Computed values

otherwise H-saturated Si(110), reaction CH3* + H* → CH4(g) (recombinative desorption) at two top atoms that face each other across a trough (Si-CH3 and Si-H), lateral cell area of 1.25 nm²; r2SCAN+rVV10; d(C–H) at the TS (bond formed) 1.28 Å; R(Si-C) in the transition-state geometry, bond broken 2.17 Å; R(Si-H) in the transition-state geometry, bond broken 2.14 Å; lower bound on ν$_{imag}$ at the transition state 1045 cm⁻¹